OH-terminated monoclinic HfO2(001) (7.6 bridging OH nm⁻²), band of the Hf-O stretch of OH bonded to three Hf (mixed with the symmetric Hf-O stretch of OH bonded to two Hf; the higher in wavenumber of 2 such; one mode per cell) at the reacting site before the step O-H* + O-HfCl3* → (O)2HfCl2* + HCl (earlier: HfCl4 binds at O-H and loses Cl as HCl; one surface proton had also moved), cell area 1.1 nm²; rev-vdW-DF2 (remark: such values missed their lab check in r2SCAN+rVV10; less sure, as it couples to atoms that were held); harmonic wavenumber 494 cm-1
reaction Ru(chd)(CO)3* → Ru(CO)3* + chd* on Al-terminated RuAl(100) precovered with 14.9 Al per nm², 1.61 nm² cell, chd: 1,3-cyclohexadiene; harmonic transition-state theory on r²SCAN+rVV10//rev-vdW-DF2 (remark: the same calculation in rev-vdW-DF2 missed its lab check on clean surfaces' barriers; the layer is metastable; DFT didn't follow the whole path; may be too fast, as any rise to the separated fragments isn't counted); log10 of the reaction probability per collision from the gas (300 °C) 0.0